DFT results

At the a collision-limit estimate on ωB97M-V//PBE0-D3(BJ) level, the gas-phase reaction Ga(nacnac)3 → Ga(nacnac)2 + nacnac (nacnac: N,N'-dimethyl-2,4-pentanediiminato) (remark: not checked against measurements; the program warned about an electronic state) shows a log10 of the upper limit to the high-pressure-limit rate constant (s⁻¹) at 200 °C of -12.5, a log10 of the upper limit to the high-pressure-limit rate constant (s⁻¹) at 300 °C of -6.3 and a log10 of the upper limit to the high-pressure-limit rate constant (s⁻¹) at 400 °C of -2.0. At the a collision-limit estimate on ωB97M-V//PBE0-D3(BJ) level, the gas-phase reaction In(Me-amd)3 → In(Me-amd)2 + Me-amd (Me-amd: N,N'-dimethylacetamidinato) (remark: not checked against measurements) shows a log10 of the upper limit to the high-pressure-limit rate constant (s⁻¹) at 200 °C of -15.7, a log10 of the upper limit to the high-pressure-limit rate constant (s⁻¹) at 300 °C of -9.4 and a log10 of the upper limit to the high-pressure-limit rate constant (s⁻¹) at 400 °C of -4.9. According to a collision-limit estimate on r²SCAN-D4//PBE0-D3(BJ), the gas-phase reaction BH3(SMe2) → BH3 + Me2S (remark: not checked against measurements) has a log10 of the upper limit to the high-pressure-limit rate constant (s⁻¹) at 200 °C of 3.8, a log10 of the upper limit to the high-pressure-limit rate constant (s⁻¹) at 300 °C of 6.1 and a log10 of the upper limit to the high-pressure-limit rate constant (s⁻¹) at 400 °C of 7.7. At the a collision-limit estimate on PBE0-D3(BJ) level, the gas-phase reaction ZnCl2(C2H4) → ZnCl2 + C2H4 (remark: not checked against measurements; a ligand is only loosely held; at the collision or kT/h limit) shows a log10 of the upper limit to the high-pressure-limit rate constant (s⁻¹) at 400 °C of 13.1. At the a collision-limit estimate on r²SCAN-D4//PBE0-D3(BJ) level, the gas-phase reaction SnMe3(OH) → SnMe3 + OH (remark: not checked against measurements) shows a log10 of the upper limit to the high-pressure-limit rate constant (s⁻¹) at 200 °C of -25.2, a log10 of the upper limit to the high-pressure-limit rate constant (s⁻¹) at 300 °C of -17.8 and a log10 of the upper limit to the high-pressure-limit rate constant (s⁻¹) at 400 °C of -12.6. At the a collision-limit estimate on PBE0-D3(BJ) level, the gas-phase reaction [CaF2]2 → 2 CaF2 (remark: not checked against measurements) shows a log10 of the upper limit to the high-pressure-limit rate constant (s⁻¹) at 200 °C of -9.9, a log10 of the upper limit to the high-pressure-limit rate constant (s⁻¹) at 300 °C of -5.0 and a log10 of the upper limit to the high-pressure-limit rate constant (s⁻¹) at 400 °C of -1.6. According to a collision-limit estimate on ωB97M-V//PBE0-D3(BJ), the gas-phase reaction As(iPr)Cl2 → AsCl2 + iPr (remark: not checked against measurements) has a log10 of the upper limit to the high-pressure-limit rate constant (s⁻¹) at 200 °C of -7.2, a log10 of the upper limit to the high-pressure-limit rate constant (s⁻¹) at 300 °C of -2.5 and a log10 of the upper limit to the high-pressure-limit rate constant (s⁻¹) at 400 °C of 0.8. At the a collision-limit estimate on CCSD(T)//PBE0-D3(BJ) level, the gas-phase reaction AgCl(PMe3) → AgCl + PMe3 (remark: not checked against measurements) shows a log10 of the upper limit to the high-pressure-limit rate constant (s⁻¹) at 200 °C of -2.6, a log10 of the upper limit to the high-pressure-limit rate constant (s⁻¹) at 300 °C of 1.0 and a log10 of the upper limit to the high-pressure-limit rate constant (s⁻¹) at 400 °C of 3.4. At the a collision-limit estimate on r²SCAN-D4//PBE0-D3(BJ) level, the gas-phase reaction SiCl(NMe2)3 → Si(NMe2)3 + Cl (remark: not checked against measurements) shows a log10 of the upper limit to the high-pressure-limit rate constant (s⁻¹) at 200 °C of -35.8, a log10 of the upper limit to the high-pressure-limit rate constant (s⁻¹) at 300 °C of -26.6 and a log10 of the upper limit to the high-pressure-limit rate constant (s⁻¹) at 400 °C of -20.1. According to a collision-limit estimate on PBE0-D3(BJ), the gas-phase reaction SiH3(GeH3) → SiH3 + GeH3 (remark: not checked against measurements) has a log10 of the upper limit to the high-pressure-limit rate constant (s⁻¹) at 200 °C of -14.9, a log10 of the upper limit to the high-pressure-limit rate constant (s⁻¹) at 300 °C of -9.2 and a log10 of the upper limit to the high-pressure-limit rate constant (s⁻¹) at 400 °C of -5.3. At the a collision-limit estimate on CCSD(T)//PBE0-D3(BJ) level, the gas-phase reaction WCl(NH2)5 → W(NH2)5 + Cl (remark: not checked against measurements) shows a log10 of the upper limit to the high-pressure-limit rate constant (s⁻¹) at 200 °C of -11.6, a log10 of the upper limit to the high-pressure-limit rate constant (s⁻¹) at 300 °C of -6.5 and a log10 of the upper limit to the high-pressure-limit rate constant (s⁻¹) at 400 °C of -2.9. According to a collision-limit estimate on PBE0-D3(BJ), the gas-phase reaction InI3 → InI2 + I (remark: not checked against measurements) has a log10 of the upper limit to the high-pressure-limit rate constant (s⁻¹) at 200 °C of -9.5, a log10 of the upper limit to the high-pressure-limit rate constant (s⁻¹) at 300 °C of -4.8 and a log10 of the upper limit to the high-pressure-limit rate constant (s⁻¹) at 400 °C of -1.5. According to a collision-limit estimate on ωB97M-V//PBE0-D3(BJ), the gas-phase reaction B(OSiMe3)3 → B(OSiMe3)2 + OSiMe3 (remark: not checked against measurements) has a log10 of the upper limit to the high-pressure-limit rate constant (s⁻¹) at 200 °C of -48.3, a log10 of the upper limit to the high-pressure-limit rate constant (s⁻¹) at 300 °C of -36.1 and a log10 of the upper limit to the high-pressure-limit rate constant (s⁻¹) at 400 °C of -27.4. At the a collision-limit estimate on PBE0-D3(BJ) level, the gas-phase reaction Mg(dmae)2 → Mg(dmae) + dmae (dmae: 2-dimethylaminoethoxo) (remark: not checked against measurements) shows a log10 of the upper limit to the high-pressure-limit rate constant (s⁻¹) at 200 °C of -28.8, a log10 of the upper limit to the high-pressure-limit rate constant (s⁻¹) at 300 °C of -20.0 and a log10 of the upper limit to the high-pressure-limit rate constant (s⁻¹) at 400 °C of -13.8. At the a collision-limit estimate on r²SCAN-D4//PBE0-D3(BJ) level, the gas-phase reaction GeCl3(NHMe) → GeCl3 + NHMe (remark: not checked against measurements) shows a log10 of the upper limit to the high-pressure-limit rate constant (s⁻¹) at 200 °C of -13.4, a log10 of the upper limit to the high-pressure-limit rate constant (s⁻¹) at 300 °C of -7.8 and a log10 of the upper limit to the high-pressure-limit rate constant (s⁻¹) at 400 °C of -3.8. According to a collision-limit estimate on PBE0-D3(BJ), the gas-phase reaction CoCp(CO)(SMe2) → CoCp(CO) + Me2S (remark: not checked against measurements; a ground state's spin is unsure) has a log10 of the upper limit to the high-pressure-limit rate constant (s⁻¹) at 200 °C of 12.6.